First-principles data

Calculations on monoclinic Al1 H5 Mg1 (P21/c, No. 14) with r²SCANh yield a mass that the first step gives off as H2 of 5.37 %.